DFT results

r²SCAN run on ZnMnGe2N4 in P21 finished: largest local moment = 3.88 μ_B, magnetic polarization J = 0.00 T, energetic preference for ferromagnetism over the lowest-lying alternative ordering = -106 meV per magnetic atom
r2SCAN+rVV10 run on Ni2MnGeO6 in C2/m finished: D_calc = 5.73 g/cc, E_compound − E_competing phases = 184 meV per atom, E_coh per atom = 4.99 eV per atom
r²SCAN run on Li2Mn2Hg13O3 in P-1 finished: largest local moment = 3.97 μ_B, magnetic polarization J = 0.00 T, absolute value of the spin polarization at EF = 0.0 %, energetic preference for ferromagnetism over the lowest-lying alternative ordering = -43 meV per magnetic atom
r2SCAN+rVV10 run on Na2CaSc2S5 in R3m finished: volume = 20.6 Å³/atom
r²SCAN run on MnFe6Ga in Fm-3m finished: D_calc = 7.97 g/cc, E_coh per atom = 4.25 eV per atom, Fermi-level density of states = 0.399 per eV per atom
GGA-PBE run on V3Mn3B2C in P-62m finished: formation energy = -0.53 eV per atom
derived from the RPA on formation and cohesion (on PBEsol's orbitals) run on beta-Nb2N finished: random-phase approximation (RPA) formation energy E_f normalized per N atom = -2.92 eV
r²SCAN run on KLiSr2F6 in Cmc21 finished: magnetization M = 0.00 μB per atom